| compound | symmetry | functional | remark | result |
|---|---|---|---|---|
| molybdenum dioxide | I4/m | r²SCAN+U | - | largest atom-resolved magnetic moment 1.17 Bohr magnetons; Js 0.53 T; E(lowest non-FM order) − E(FM) 34 meV per magnetic atom |
| lithium yttrium copper oxide LiY₇Cu₁₆O₃₂ | P2 | DFT-HSE06 | the magnetic order is undecided | largest atom-resolved magnetic moment 0.71 Bohr magnetons; Js 0.12 T; E(lowest non-FM order) − E(FM) -0.2 meV per magnetic atom |
| TiVCN | P4/nmm | DFT-r2SCAN | the magnetic order is undecided | largest atom-resolved magnetic moment 0.21 Bohr magnetons; Js 0.00 T; abs((N_↑ − N_↓)/(N_↑ + N_↓)) at EF 0.00 %; E(lowest non-FM order) − E(FM) -1 meV per magnetic atom |
| barium zinc oxide Ba₄Zn₂O | I4/mmm | DFT-r2SCAN | - | largest atom-resolved magnetic moment 0.29 Bohr magnetons; Js 0.00 T; abs((N_↑ − N_↓)/(N_↑ + N_↓)) at EF 0.00 %; E(lowest non-FM order) − E(FM) -46 meV per magnetic atom |